DFT results

[r²SCAN] monoclinic intermetallic Nb3Mn8Zn in Cm: μ_0M_s = 0.060 T, spin polarization at EF = 15 %
[r²SCAN] cubic intermetallic Y4AlBi in F-43m: net magnetic moment μ = 0.11 μ_B/atom